Formula	Space group	System	Method	Remark	Substitution energy [eV]
TaMo8	I4/mmm	Pb substituting for Mo (next to 6 Mo and 2 Ta), 1 in 24	HSE06	doubtful: it includes the strain energy of another functional's geometry	2.61
GaZnZr$_{4}$	I422	point defect $\mathrm{Sn_{Ga}}$, 1 out of 4	OFR2	doubtful: it includes the strain energy of another functional's geometry	0.18
Al$_{5}$Ta$_{4}$	I4/mmm	point defect $\mathrm{Zn_{Al}}$ (next to 8 Al and 4 Ta), 1 out of 15	HSE06	-	0.11
β-GaTe	-	point defect $\mathrm{Cd_{Te}}$, 1 out of 16	vdW-DF3-opt1	-	2.03